Computed values

r2SCAN run on Fe21Mn2B6 in Fm-3m, #225, (1 1 1) slab finished: work function φ = 4.22 eV
rev-vdW-DF2 run on Bi3Te4 in R-3m, #166 finished: elongation of the Wulff shape = 1, flatness of the equilibrium crystal habit = 2, surface area fraction of the dominant form on the equilibrium crystal shape = 35 %, area-averaged γ of the equilibrium crystal shape (ECS) = 0.31 J/m^2, 5 nm particle formation energy = -0.071 eV per atom, sphericity of the Wulff shape = 0.87